Computed values

La5In2Ge (space group Pbam) by DFT-r2SCAN -> ħω_p 1.92 eV, Fermi velocity vF (rms) 2.31 ×10⁵ m/s, bulk resistivity × electron mean free path 33.3 ×10⁻¹⁶ Ω m², smallest intraband plasma frequency 1.50 eV, plasma frequency along the direction where it is highest 2.53 eV, ρλ product along the best axis 19.2 ×10⁻¹⁶ Ω m²